Formula & Space group & Theory & Remark & Result \\
\hline
K3 Sb1 Se3 & P2$_1$3 & r2SCAN+rVV10 & without LO-TO splitting & maximum zone-center phonon frequency (no LO-TO splitting) 223 cm⁻¹ \\
Ag1 Al1 Ge2 O6 & C2/c & r2SCAN meta-GGA & - & first moment of the normalized silver partial phonon density of states 83 cm⁻¹; first moment of the normalized aluminum partial phonon density of states 474 cm⁻¹; first moment of the normalized germanium partial phonon density of states 300 cm⁻¹; first moment of the normalized oxygen partial phonon density of states 472 cm⁻¹ \\